DFT results

According to r²SCAN+rVV10, tetragonal CdHgTe2 in P-4m2, No. 115 has a closest Cd–Te contact distance of 2.82 Å and a closest Hg–Te contact distance of 2.83 Å.
At the r2SCAN meta-GGA level, delafossite CrO2Pd shows a closest Cr–O contact distance of 1.97 Å and a closest Pd–O contact distance of 2.01 Å.
According to r2SCAN meta-GGA, double perovskite NbO6Sr2Y has a closest Nb–O contact distance of 2.00 Å, a closest Y–O contact distance of 2.24 Å and a closest Sr–O contact distance of 2.51 Å.
At the r2SCAN meta-GGA level, tetragonal EuGe2Ni2 in I4/mmm, No. 139 shows a closest Ni–Ge contact distance of 2.35 Å and a closest Eu–Ge contact distance of 3.20 Å.